First-principles data

Mg3CdTe4 in P-43m, C on Mg's site, an ordered alloy by DD-RSH-CAM -> distance between C and its nearest neighbor Te in the +2 charge state 2.24 Å, off-center displacement of C (charge state +2) 0.06 Å, distance between C and its nearest neighbor Te in the +1 charge state 2.32 Å, off-center displacement of C (charge state +1) 0.03 Å, distance between C and its nearest neighbor Te in the -1 charge state 2.15 Å, off-center displacement of C (charge state -1) 1.82 Å